Simulation summary

orthorhombic ZnBe$_4$Se$_5$ (Cmc2$_1$, #36) | DD-r2SCANH with spin-orbit coupling | smallest vertical gap relative to the band gap E$_g$, both from DD-r2SCANH 0.40 eV